HfTaC2 (R-3m) (gap: HSE06) was studied in PBEsol, with independent particles, where its thickness for an optical density of 3 at 193 nm equals 47 nm, its film's refractive index n at 193 nm equals 2.19 and its film's extinction coefficient k at 193 nm equals 2.21.
Within r2SCAN+rVV10 with the gap of HSE06, with independent particles, ordered Sb2Te0.5Se2.5 (P2_1) (gap: HSE06) is found to have a thickness for an optical density of 3 at 193 nm of 54 nm, a film's refractive index n at 193 nm of 1.18 and a film's extinction coefficient k at 193 nm of 2.07.
TaTiB2 (Pmc2_1) (gap: HSE06) was studied in PBEsol, with independent particles, where its thickness for an optical density of 3 at 193 nm equals 47 nm, its film's refractive index n at 193 nm equals 2.09 and its film's extinction coefficient k at 193 nm equals 2.22.
Within PBEsol, with independent particles, A15 Mo3Ge (Pm-3n) (gap: HSE06) is found to have a thickness for an optical density of 3 at 193 nm of 36 nm, a film's refractive index n at 193 nm of 1.89 and a film's extinction coefficient k at 193 nm of 2.93.